Computed values

PBEsol ΔSCF on r2SCAN+rVV10 geometries gives a surface Mo atom (bonded to 10 Mo, and to In of the adsorbate; level with the adsorbate-free surface's top heavy atom; one of 3 alike) beside reacted InCl3 (split into In (on Mo) and 3 × Cl (on Mo)) on pristine Mo(110) (adsorbate coverage of 0.89 per nm²) (remark: its lab check passed, but had no case like this; other products may be lower) a Mo 3d5/2 binding energy (referenced to the Fermi level, calibrated to one measured line) of 227.57 eV and a Mo 3d5/2 chemical shift referenced to the substrate's own Mo 3d5/2 line of -0.32 eV.